Calculated properties

Calculations on Ta2Ir5Mn (Amm2) with PET-OMat-S (machine-learned potential) (remark: without LO-TO splitting) yield a highest-frequency Γ mode without LO–TO splitting of 229 cm^-1.
Calculations on tetragonal MnF2 (P4/nbm, no. 125) with HSE06+SOC yield a calculated bandgap of 5.18 eV. In experiments on MnF2 (rutile, P42/mnm), the band gap is 9.0 eV.
Calculations on rhombohedral Ti2Co3Zn (R-3m, no. 166) with r²SCAN yield a calculated bandgap of 0.00 eV.
Calculations on monoclinic LiCuBi2Se4 (P2/m, no. 10) with evGW@r2SCAN yield a calculated bandgap of 0.21 eV.